## cubic Al1 Ru1 (Pm-3m), free-standing 0.84 nm thick (110) film, 4 atomic layers
RPBE on rescaled r2SCAN geometries results
remark: functionals differ widely on its moments
largest atomic magnetic moment: 0.00 μB

## hexagonal Co (P63/mmc), free-standing 0.2 nm thick (0001) film, 1 atomic layer
RPBE on rescaled PBEsol geometries results
largest atomic magnetic moment: 2.01 μB
net sum of the atomic magnetic moments (per 1-atom cell): 2.01 μB

## hexagonal Ru (P63/mmc), free-standing 3.05 nm thick (10-10) film, 26 atomic layers, both faces Ru-terminated and cut 0.78 Å above the next layer
PBEsol on rescaled r2SCAN geometries results
remark: functionals differ widely on its moments
largest atomic magnetic moment: 0.16 μB
lowest atomic magnetic moment (negative if opposed to the largest): 0.00 μB
net sum of the atomic magnetic moments (per 26-atom cell): 0.40 μB

## cubic Rh (Fm-3m), free-standing 0.43 nm diameter [100] nanowire, 4 atoms per repeat
PBEsol on rescaled r2SCAN geometries results
largest atomic magnetic moment: 1.12 μB
net sum of the atomic magnetic moments (per 4-atom cell): 4.48 μB